Calculated properties

formula, symmetry, functional, result
FeNaS3Ti, "P21/m, monoclinic", HSE06 hybrid DFT, calculated band gap Eg 0.94 eV
Al2H4O9Si2, "Cc, monoclinic", r²SCAN+rVV10, calculated minimum direct energy gap 5.94 eV
Dy3S7Sc2, "C2/m, monoclinic", r2SCAN meta-GGA, E_form -2.33 eV per atom
Ti4VSi3, I4/mcm, r2SCAN meta-GGA, bare intraband plasma frequency ħω_p 2.56 eV; minimum unscreened plasma energy over polarizations 1.99 eV; energy of the lowest-lying plasmon 18.98 eV; percentage of solar radiation absorbed by an opaque slab 45 %; luminous transmittance of a 10 nm thick film 24 %; hyperbolic bandwidth 0.00 eV
Ga3Y3Zn8, "Immm, orthorhombic", r2SCAN meta-GGA, "absorption cross section per particle volume (C_abs/V) for a small sphere immersed in water, 400 to 700 nm 16 μm²/μm³; absorption cross section per particle volume (C_abs/V) for a small sphere immersed in water, 700 to 1350 nm 4.1 μm²/μm³"
Ag4Bi2O5, "Pnna, orthorhombic", r2SCAN meta-GGA, electron effective mass 1.30 m_0
K2SnSb2Se6, P-3, r²SCAN+rVV10, number of electrons in occupied 3p states per K atom 6.0; normalized first moment of the occupied K 3p projected density of states about the VBM -13.69 eV; number of electrons in occupied 5s states per Sn atom 1.3; normalized first moment of the occupied Sn 5s projected density of states about the VBM -7.73 eV; number of electrons in occupied 5p states per Sn atom 2.0; number of electrons in occupied 5s states per Sb atom 1.8
Co2Sb2TiZr, "Pm, monoclinic", HSE06 hybrid DFT, calculated band gap Eg 1.45 eV